When Sb at the As position in ThCr2Si2-type BaRu₂As₂ (1 out of 10) is calculated with DFT (PBE), the density of states within about 0.4 eV of the Fermi level is 0.428 states/eV per atom.
We ran DFT (PBE) on tetragonal LiAgSnAs₂ (lithium silver tin arsenide) in P4̄m2, No. 115 and found that its density of states within about 0.4 eV of the Fermi level is 0.166 states/eV per atom.